First-principles data

Within r²SCAN with spin–orbit coupling, ordered Ba₀.₂Sr₀.₈O (C2/m) is found to have a spin-orbit split-off energy of 0.16 eV, a spin-orbit-induced spin splitting in the valence band of 0.00 meV, a linear spin-splitting coefficient for holes of 0.00 eV Å, a conduction-band spin splitting of 0.00 meV and a conduction-band spin-splitting coefficient α of 0.00 eV Å. RhRaNaF₆ (P312) was studied in r²SCAN with spin–orbit coupling, where its spin-orbit split-off energy equals 0.24 eV, its spin-orbit-induced spin splitting in the valence band equals 37 meV and its conduction-band spin splitting equals 25 meV. Within r²SCAN with spin–orbit coupling, CuYSe₂ (P2/m) is found to have a spin-orbit split-off energy of 0.22 eV, a spin-orbit-induced spin splitting in the valence band of 0.00 meV, a linear spin-splitting coefficient for holes of 0.00 eV Å, a conduction-band spin splitting of 0.00 meV and a conduction-band spin-splitting coefficient α of 0.00 eV Å. ZrCu₄Te₄ (I4̄2m) was studied in r²SCAN with spin–orbit coupling, where its spin-orbit split-off energy equals 0.20 eV, its spin-orbit-induced spin splitting in the valence band equals 0.00 meV, its conduction-band spin splitting equals 0.00 meV and its conduction-band spin-splitting coefficient α equals 0.06 eV Å.